| formula | space group | system | method | result |
|---|---|---|---|---|
| Y₂GeO₅ | C2/c | - | DFT (r2SCAN) | theoretical Eg 4.8 eV |
| Rh₃ZnAl₂ | P4/mmm | (001)-oriented surface | DFT (r2SCAN) | surface energy σ 2.1 J/m^2 |